Computed values

In2Ga3YN6 in P3m1, +0.75% biaxial strain in the (0001) plane by PBEsol -> ε⊥ (normal to the (0001) plane) -0.513 %
LaH2F in P6/mmm, -1% uniaxial strain along [11-20] by PBEsol -> static relative permittivity 16.3